Simulation summary

* monoclinic AlNbO4 in C2/m, +4.5% shear strain between [100] and [010]: GGA-PBEsol (remark: doubtful) hole effective mass mh* harmonically averaged over directions 2.842 m₀